{"compound": "clean (0001) surface of ruthenium in comparison with amorphous SiO2 bearing 4.1 OH per square nanometer", "system": "initial uptake of RuO4 after the inhibitor butylamine (100 Pa; a full layer wherever it stays), precursor supplied at 10 Pa", "method": "transition-state theory on optB88-vdW//r2SCAN+rVV10 (no better than guessing on published processes)", "remark": "r2SCAN+rVV10 missed its lab check on sticking probabilities; first steps on ideal surfaces, not a film's selectivity; one patch of a glass that a learned potential made; the limits are for a further step that takes 1 s or no time; the slab has a lower form; this approach missed its lab check on selectivity; uptake on Ru(0001) may be too high", "lower limit of log10 of the uptake rate on Ru(0001) over that on SiO2 (150 °C)": 10.1, "lower limit of log10 of the uptake rate on Ru(0001) over that on SiO2 (250 °C)": 9.0, "lower limit of log10 of the uptake rate on Ru(0001) over that on SiO2 (350 °C)": 8.2, "upper limit of log10 of the uptake rate on Ru(0001) over that on SiO2 (150 °C)": 22.2, "upper limit of log10 of the uptake rate on Ru(0001) over that on SiO2 (250 °C)": 21.1, "upper limit of log10 of the uptake rate on Ru(0001) over that on SiO2 (350 °C)": 20.3}